First-principles data

Task: estimate the DFT-r2SCAN result for tetragonal Cd4MgO5 [I4/m].
Answer: heat of formation -1.57 eV per atom

Q: What does PET-MAD-S 1.6 (machine-learned potential) give for Ag3CuCl8 [R-3m]?
A: The heat of formation is -0.49 eV per atom.

Q: What does MACE-MPA-0 (machine-learned potential) give for W2Ru [P-3m1]?
A: The heat of formation is 0.18 eV per atom.

Task: estimate the DFT-HSE06 result for rhombohedral Mo2Ba3O9 [R-3m].
Answer: heat of formation -2.60 eV per atom

Task: estimate the DFT-PBEsol result for orthorhombic TlIn3Pt4 [Fmmm].
Answer: heat of formation -0.25 eV per atom

Q: What does DFT-r2SCAN give for tetragonal NiPt4Fe4 [I4/mmm] (remark: doubtful: it includes the strain energy of another functional's geometry)?
A: The heat of formation is -0.21 eV per atom.

Task: estimate the DFT-PBEsol result for trigonal Zn3Mg3Se5Te [P3m1].
Answer: heat of formation -0.87 eV per atom

Task: estimate the DFT-r2SCAN result for orthorhombic Na2SiS3 [Cmc21].
Answer: heat of formation -1.18 eV per atom

Q: What does RPA@r2SCAN give for tetragonal Pd2PtMg [P4/mmm]?
A: The heat of formation is -0.54 eV per atom.

Task: estimate the vdW-DF2 result for In5N3As2 [C2] (remark: doubtful: it includes the strain energy of another functional's geometry).
Answer: heat of formation 0.11 eV per atom

Task: estimate the DFT (LDA) result for monoclinic AlIn4PAs4 [Cm] (remark: doubtful: it includes the strain energy of another functional's geometry).
Answer: heat of formation -0.26 eV per atom

Task: estimate the DFT-PBEsol result for Y2Sn3 [Cmcm].
Answer: heat of formation -0.57 eV per atom

Task: estimate the rVV10 result for Sb5Se2 [I4/mmm].
Answer: heat of formation 0.14 eV per atom

Q: What does r2SCAN+rVV10 give for rhombohedral Y2Sb2Te3 [R-3m]?
A: The heat of formation is -0.32 eV per atom.

Q: What does DFT-PBEsol give for orthorhombic Ni3Cu3Co [Imm2]?
A: The heat of formation is 0.05 eV per atom.

Task: estimate the DFT (LDA) result for chalcopyrite GaCuS2 [I-42d].
Answer: heat of formation -0.70 eV per atom

Task: estimate the r2SCAN+rVV10 result for rhombohedral TaMnNi2O6 [R3] (remark: doubtful: it includes the strain energy of another functional's geometry).
Answer: heat of formation -2.08 eV per atom

Q: What does TM give for orthorhombic ZnAu2Mg3 [Cmmm] (remark: doubtful: it includes the strain energy of another functional's geometry)?
A: The heat of formation is -0.35 eV per atom.

Q: What does PET-OMat-S (machine-learned potential) give for orthorhombic Zn3Pb2MgTe6 [Pmm2]?
A: The heat of formation is -0.42 eV per atom.

Q: What does DFT-HSE06 give for orthorhombic CoTaTi2 [Ama2] (remark: doubtful: it includes the strain energy of another functional's geometry)?
A: The heat of formation is 0.08 eV per atom.

Task: estimate the DFT-r2SCAN result for monoclinic MoVB2 [Cm].
Answer: heat of formation -0.72 eV per atom

Q: What does DFT-r2SCAN give for monoclinic Cr2TaAl5Ti [Cm]?
A: The heat of formation is -0.12 eV per atom.

Task: estimate the DFT (LDA) result for TiVGe [I4/mmm].
Answer: heat of formation -0.63 eV per atom

Q: What does AM05 give for stannite SnCdCu2Te4?
A: The heat of formation is -0.08 eV per atom.

Q: What does DFT-PBEsol give for monoclinic Ga2In3Sb2As3 [Cm]?
A: The heat of formation is -0.16 eV per atom.

Q: What does HSE06+D3(BJ) give for trigonal MoW2S2Se2Te2 [P3m1] (remark: doubtful: it includes the strain energy of another functional's geometry)?
A: The heat of formation is -0.57 eV per atom.

Task: estimate the SevenNet-l3i5 (machine-learned potential) result for monoclinic Ga4InAs4Sb [Cm].
Answer: heat of formation -0.28 eV per atom

Q: What does HSE06+D3(BJ) give for Ag2N2C2SO [Pm] (remark: doubtful: it includes the strain energy of another functional's geometry)?
A: The heat of formation is 0.05 eV per atom.

Task: estimate the DFT-PBEsol result for tetragonal MnBeO2 [I-42d] (remark: not the ground state).
Answer: heat of formation -1.95 eV per atom

Q: What does DFT-PBEsol give for tetragonal Al3ZnPt4Ce2 [P-4m2]?
A: The heat of formation is -0.92 eV per atom.

Q: What does DFT-PBEsol give for tetragonal BiLi3S4 [I4/mmm]?
A: The heat of formation is -0.69 eV per atom.

Q: What does SOGGA11 give for MgNiAg4Si2S8 [Amm2] (remark: doubtful: it includes the strain energy of another functional's geometry)?
A: The heat of formation is -0.33 eV per atom.